Computed values

## ZnBe₅Hg₃Cd₃S₁₂ (P31m, trigonal), (0001) plane strained biaxially by -4.5%
MACE-MPA-0 (machine-learned potential) results
V/N: 19 Å3/atom

## WSTe (R3m, rhombohedral)
optB88-vdW results
V/N: 22 Å3/atom

## PaYO₄ (I4₁/amd, tetragonal)
MACE-MPA-0+D3(BJ) (machine-learned potential) results
elastic stiffness constant C44: 54.33 GPa
Poisson's ratio νH in the Hill approximation: 0.335
longitudinal sound velocity vl (polycrystalline): 6.096 km/s
polycrystalline transverse sound velocity: 3.035 km/s
ΘD (elastic): 432.0 K

## InCuAg (P3m1, trigonal)
DFT-PBE results
V/N: 18 Å3/atom